| formula | space group | system | functional | remark | result |
|---|---|---|---|---|---|
| the gas-phase dissociation LaBr2(NH2) → LaBr2 + NH2 | - | - | ωB97M-V//ωB97X-D3(BJ) | not checked against measurements | ΔE_diss(0 K) 4.35 eV |
| wurtzite CoO(0001) with 5.7 bridging OH per nm² (a model of native cobalt oxide) | - | reaction [C2H3O2]* + HfCl4 → Cl* + [C2H3O2]HfCl3* at a full inhibitor layer of acetic acid (bound by AcOH + OH* → C2H3O2* + H2O; 5.7 per nm²), less one molecule per cell,, 1.40 nm² cell | r2SCAN+rVV10 | not checked against measurements; other bonds change too | energy of the adsorbed products relative to the separated reactants -1.95 eV |
| a-Ta₂O₅ with a surface OH coverage of 4.7 per nm² | - | reaction O-H* + HfCl4 → O-HfCl3* + HCl at a full inhibitor layer of acetylacetone (enol) (bound by Hacac + OH* → C5H7O2* + H2O; 3.1 per nm²), less one molecule per cell,, 1.27 nm² cell, gas at 10 Pa | transition-state theory on rev-vdW-DF2//r2SCAN+rVV10 | not checked against measurements; one patch of a glass that a learned potential made; the slab has a lower form; with estimated vibrations | Arrhenius activation energy for product desorption into the gas phase at 250 °C 0.31 eV; common logarithm of k_des in s⁻¹ for the volatile product at 250 °C 12.5 |
| PtAl | P213 | free-standing 0.95 nm diameter [100] nanowire, 24 atoms per repeat, as Al12Pt12, 300 K, current along the wire | PBEsol on rescaled r2SCAN geometries | not checked against measurements; very sensitive to the Fermi level | G_ball (ΔE_F = -0.2 eV) 3.49 G₀; G_ball (ΔE_F = -0.1 eV) 1.85 G₀; G_ball (ΔE_F = +0.1 eV) 4.88 G₀; G_ball (ΔE_F = +0.2 eV) 3.02 G₀ |
| outward diffusion of H at the Ni/Si-terminated NiSi(111) surface | - | axes b < a < c, the most weakly bound atom of an adsorbed layer of 10.4 H atoms/nm² (8 per cell), with the others left on the surface, from its most stable site up to 2.15 Å deep to that on the surface, no tunneling | r2SCAN+rVV10 + harmonic transition-state theory on rescaled rev-vdW-DF2 geometries and vibrations | not checked against measurements | log10 of the rate coefficient in 1/s at 200 °C 12.2; log10 of the rate coefficient in 1/s at 300 °C 12.4; log10 of the rate coefficient in 1/s at 400 °C 12.5 |
| gas-phase reaction Ru(EtCp)(dmpd) + H2O → Ru(dmpd)(OH) + EtCpH | - | dmpd: 2,4-dimethylpentadienyl | r2SCAN-D4//PBE0-D3(BJ) | not checked against measurements; the saddle lies below the separated products; the barrier from the reactants' complex may be much higher | ΔH^‡ at 298 K for one step, referenced to isolated reactants 133.3 kJ mol⁻¹ |
| one Sb adatom on free-standing monolayer 1H-MoS₂ with one Mo replaced by Nb | - | - | rev-vdW-DF2 on r2SCAN+rVV10 geometries | not checked against measurements; assumes that the spin changes freely | through-sheet diffusion barrier from where the atom lands 6.46 eV |
| TiN(001)/amorphous Al₂O₃/TiN(001) with an excess of 5.2 O atoms nm⁻² | - | O atom (bonded to 2 Al at 1.83 to 1.91 Å and 1 Y at 2.26 Å; bonded to the added Y; 4.2 Å into the amorphous Al2O3 from the electrode's outer plane) at Y on Al's site (3.6 Å into the amorphous Al2O3 from the electrode's outer plane) in a stack | r2SCAN ΔSCF | atoms' shifts narrowly missed their lab check; one small model of the interface; the stack has a lower, rebuilt form; includes a wider rearrangement of the stack; atoms move off their sites; the oxide's binding energies are probably too high | binding energy of the oxygen 1s core level from the Fermi energy, calibrated using one experimental line 529.95 eV |
| Zr | P6₃/mmc | vacancy-mediated W diffusion, on Zr's site, paired with a vacancy of Zr | RPBE on r2SCAN geometries | not checked against measurements | migration energy in the (001) plane 0.81 eV; upper bound on the barrier to 3D long-range migration, E_m 0.97 eV; energy of the highest solute–vacancy exchange transition state above the lowest-energy solute–vacancy pair 0.81 eV; E_b(solute–vacancy), with E_b > 0 for attraction 0.17 eV |
| bare Si(100), with buckled dimers (p(2×2)) | - | surface Si atom (bonded to 3 Si, and to Ta of the adsorbate; 0.2 Å below the adsorbate-free surface's top heavy atom) beside reacted Ta(NMe2)5 (split into C6H18N3Ta (on Si) and 2 × C2H6N (on Si)), coverage 0.85 per nm² | r2SCAN ΔSCF on r2SCAN+rVV10 geometries | its lab check passed, but had no case like this; other products may be lower | Si 2p3/2 core-level binding energy (CLBE, from the surface's pre-adsorption vacuum level, aligned to one measured peak) 104.27 eV; ΔE_B(Si 2p3/2) relative to the substrate line 0.03 eV; initial-state contribution to the substrate-referenced silicon 2p3/2 binding-energy shift 0.05 eV; final-state term of ΔE_B(Si 2p3/2) relative to the substrate peak -0.02 eV |
| the reaction CH3CH2CH2CH* → CH3CH2CH2C* + H* on Si-terminated NbSi2(10-12) | - | - | rev-vdW-DF2 | - | d(C–H) at the transition state for the bond being cleaved 1.60 Å; magnitude of the imaginary frequency at the transition state in the rigid-slab approximation 1016 1/cm; net atomic Bader charges summed over the adsorbate in the transition state -1.62 e; zero-point energy correction to the forward activation energy -0.14 eV |
| Pd₂Si | P6̄2m | Pd vacancy, the 3g Pd site | RPBE + dilute-defect thermodynamics | not checked against measurements; the crystal distorts easily, so it may depend on the cell | effective defect formation energy in the stoichiometric compound at low temperature 0.88 eV |
| Ru | P6₃/mmc | calcium on a ruthenium site at an I1-type (0001) stacking fault | RPBE on r2SCAN geometries | not checked against measurements; the reference site may not be converged | E_seg at the site nearest the fault plane, negative for binding -0.602 eV |
| amorphous In-Ga-Zn oxide (In:Ga:Zn = 1:4:1) | - | O atom (bonded to 1 In, 2 Ga and 1 Zn; 2.69 Å from the defect) at interstitial H (charge -1; as H on metal; nearest metals Ga at 1.6 Å, Ga at 2.5 Å, In at 2.7 Å, Ga at 2.9 Å and Ga at 3.4 Å) | LAK on r2SCAN geometries | such values missed their lab check; a learned potential made the glass; usually not the lowest form at this charge | ¹⁷O quadrupole coupling C_Q (eQV_zz/h) 4.92 MHz |
| the gas-phase dissociation AsO⁻ → As + O⁻ | - | - | ωB97M-V//ωB97X-D3(BJ) | not checked against measurements | E_diss at 0 K 4.67 eV |
| gas-phase reaction Pd(hfac)2 + H2 → PdH(hfac) + Hhfac | - | hfac: hexafluoroacetylacetonato | transition-state theory on ωB97M(2)//ωB97M-V | not checked against measurements; the saddle lies below the separated products; oxidative addition wasn't searched | log10 of the reaction frequency per molecule (s⁻¹) in 100 Pa of co-reactant at 200 °C -6.1; log10 of the reaction frequency per molecule (s⁻¹) in 100 Pa of co-reactant at 300 °C -4.2; log10 of the reaction frequency per molecule (s⁻¹) in 100 Pa of co-reactant at 400 °C -2.8 |
| oxygen-deficient wurtzite Zn₀.₆₇Mg₀.₃₃O (2.08% of O sites vacant, no charge compensation) | - | stress-free, one quasi-random Zn32Mg16O47 cell, single domain | LDA | not checked against measurements | e33 piezoelectric coefficient 1.41 C/m²; e31 piezoelectric coefficient -0.64 C/m²; e15 piezoelectric coefficient -0.46 C/m²; e31,f piezoelectric coefficient of a substrate-clamped film -1.41 C/m² |
| wurtzite-type AlN with lutetium substituted on 41.7% of the cation sites | - | stress-free, one quasi-random Al28Lu20N48 cell, uniform polarization reversal through the layered hexagonal structure | r2SCAN+rVV10 | this method missed its lab check; real films switch at far lower fields | theoretical intrinsic coercivity from the steepest slope of the polarization-reversal path, forward 14.5 MV/cm; intrinsic E_c from the steepest slope of the path (backward) 16.6 MV/cm |
| bromellite (BeO) | - | substitutional Mg on the Be site, neutral, 1e20 defects/cm³, 300 K, relaxation-time approximation | PBEsol (partly with r2SCAN force constants) + T-matrix and Boltzmann transport | the same calculation in r2SCAN missed its lab check | upper cutoff frequency for 50% of the cumulative phonon thermal conductivity 9.8 THz; MFP below which phonons contribute 50% of the lattice thermal conductivity 55 nm |
| an O vacancy near the interface of HfO2/SiO2 on Si(001) | - | 0.3 Å into the Si from interface 1, the upper (001) face of Si against SiO2, total charge 0, reaction: among the atoms of Si-Si + HCl, a step that breaks Si-Si, Hf-Cl and O-H and forms Si-H, Si-Cl and Si-H | RPBE | one path at one site in one model; an end point may not be fully relaxed; not checked against measurements | energy of the initial state with respect to the neutral site plus free HCl -0.26 eV |
| elementary step TaHBr₄(ads) + H(ads) → TaBr₄(ads) + H₂(ads) on the Al-terminated (110) surface of Al₃Ta | - | - | optB88-vdW//rev-vdW-DF2 | this method puts whole depositions too far uphill | reaction energy with each species adsorbed separately -0.14 eV |
| the gas-phase reaction Ti(NH2)3(NMe2) → Ti(NH2)3 + NMe2 | - | - | a collision-limit estimate on r2SCAN-D4//PBE0-D3(BJ) | not checked against measurements | upper-bound log10 k(p→∞) at 200 °C, with k in s⁻¹ -14.8; upper-bound log10 k(p→∞) at 300 °C, with k in s⁻¹ -8.9; upper-bound log10 k(p→∞) at 400 °C, with k in s⁻¹ -4.7 |
| In-Ga-Zn oxide (amorphous, 5:1:6 metal atomic ratio) | - | O atom (bonded to 1 In, 1 Ga and 1 Zn; 3.57 Å from the defect) at interstitial H (charge -1; as H on metal; nearest metals In at 2.1 Å, In at 2.2 Å, In at 2.2 Å, In at 2.9 Å and Zn at 2.9 Å) | LAK on r2SCAN geometries | such values missed their lab check; a learned potential made the glass; usually not the lowest form at this charge | ¹⁷O quadrupole coupling C_Q (eQV_zz/h) 3.72 MHz |
| antipolar orthorhombic (Pbca) ZrO2 with La on 6.25% of the cation sites and Nb on 6.25% of the cation sites | - | stress-free, one quasi-random Zr28La2Nb2O64 cell | r2SCAN+rVV10 | not checked against measurements | shortest edge length of the pseudo-cubic unit cell 5.068 Å; middle pseudocubic lattice parameter 5.115 Å; longest pseudocubic lattice constant 5.275 Å |
| AlCo | Pm3̄m | freestanding 1.2 nm thick membrane with (110) surface orientation, made, 6 atomic layers, with 8.9 N atoms/nm² adsorbed in an ordered layer on the top face, 300 K, current along [001] | r2SCAN on rescaled PBEsol geometries | not checked against measurements | G_ball/W (ΔE_F = -0.2 eV) 9.62 G₀/nm; G_ball/W (ΔE_F = -0.1 eV) 8.59 G₀/nm; G_ball/W (ΔE_F = +0.1 eV) 7.51 G₀/nm; G_ball/W (ΔE_F = +0.2 eV) 7.71 G₀/nm |
| bare Ru(0001) vs. amorphous Si₃N₄ (4.3 nm⁻² NH₂, 4.3 nm⁻² NH) | - | initial uptake of tricarbonyl(trimethylenemethane)ruthenium after the inhibitor bis(dimethylamino)dimethylsilane (100 Pa; a full layer wherever it stays), precursor at 10 Pa | transition-state theory on r2SCAN+rVV10 (no better than guessing on published processes) | this method missed its lab check on sticking probabilities; first steps on ideal surfaces, not a film's selectivity; one patch of a glass that a learned potential made; the limits are for a further step that takes 1 s or no time; the slab has a lower form; this approach missed its lab check on selectivity; uptake on Ru(0001) may be too high | lower estimate of log10 of the relative uptake rate, Ru(0001) vs. Si₃N₄, at T = 150 °C 1.3; lower estimate of log10 of the relative uptake rate, Ru(0001) vs. Si₃N₄, at T = 250 °C 0.9; lower estimate of log10 of the relative uptake rate, Ru(0001) vs. Si₃N₄, at T = 350 °C 0.7; upper bound of log_10(r_Ru(0001)/r_Si₃N₄), r = uptake rate, at 150 °C 5.4; upper bound of log_10(r_Ru(0001)/r_Si₃N₄), r = uptake rate, at 250 °C 6.0; upper bound of log_10(r_Ru(0001)/r_Si₃N₄), r = uptake rate, at 350 °C 4.8 |
| 5-layer MoS₂ slab with the stacking sequence AbA-BcB-CaC-AbA-BcB | - | sites lettered from the bottom, anions in capitals | optB86b-vdW | not checked against measurements | E_VBM − E_vac (top side) -5.590 eV; conduction band edge with respect to the vacuum level above the slab -4.659 eV |
| ordered Hf₀.₅Zr₀.₅O₂ | Pc | substitutional Cu on the Hf site, polar orthorhombic phase, Hf and Zr in alternate (001) planes, charge +2, spin 3/2, about C1 symmetry, nucleus: Zr with 7 O at 2.02 to 2.27 Å, 4.8 Å from the atom with the most spin | r2SCAN on HSE06 geometries | a lower, rearranged state exists | Voronoi atomic spin population ρ -0.016 electrons |
| decomposition of adsorbed CHCO to adsorbed CH and adsorbed CO on the Mo(111) surface | - | - | harmonic transition-state theory on rev-vdW-DF2 | this method missed its lab check on barriers | log10 of the forward rate coefficient in s⁻¹ at 200 °C 8.0; log10 of the forward rate coefficient in s⁻¹ at 300 °C 8.9; log10 of the forward rate coefficient in s⁻¹ at 400 °C 9.6; log10 of the reverse rate constant in s⁻¹ at 300 °C, per site at unit coverages 10.0 |
| [NbOCl₂(OH)(H₂O)₂] species in an aqueous medium | - | octahedral, singlet | ωB97M-V/SMD//B3LYP-D4 with 12 explicit outer waters | - | total IAO charge on the outer water molecules 0.29 e |
| methylated amorphous SiO₂ with 2.8 Si-CH₃/nm² and 1.4 OH/nm² (model of SiOCH) | - | reaction nPrCOOH → C4H7O2* + H* (by O-H scission, opening one of the surface's Si-O bonds; nPrCOOH = butanoic acid), 1.45 nm² cell | optB88-vdW//r2SCAN+rVV10 | r2SCAN+rVV10 missed its lab check on barriers; one patch of a glass that a learned potential made; the slab may have a lower form | surface reaction barrier starting from the adsorbed state 1.78 eV; apparent activation energy relative to the separated reactants 0.65 eV |
| layered hexagonal (held flat) GaN with Y on 16.7% of the cation sites | - | clamped to the wurtzite phase's (0001) plane at -3% biaxial strain, one quasi-random Ga40Y8N48 cell | PBEsol | not checked against measurements | energy relative to the wz film 518.2 meV per formula unit |